According to DFT-r2SCAN, PtMgSc in Pnma has a 400–700 nm absorption cross section per volume of a sphere in water in the small-particle limit of 24 μm²/μm³ and a 700–1350 nm absorption cross section per volume of a sphere in water in the small-particle limit of 4.7 μm²/μm³.

At the r2SCAN+U level, Nb<sub>2</sub>NiO<sub>6</sub> in P321 shows a m<sub>e</sub>* of 2.50 m0.

According to DFT-r2SCAN, Co<sub>3</sub>FeP<sub>4</sub> in Pm has a mean net atomic charge of Fe from Bader analysis of 0.36 e, a mean net atomic charge of Co from Bader analysis of 0.23 e and a mean net atomic charge of P from Bader analysis of -0.26 e.

At the DFT-r2SCAN level, Zn<sub>4</sub>Au<sub>5</sub> in Immm shows a ρλ along the worst axis of 11.0 ×10⁻¹⁶ Ω m².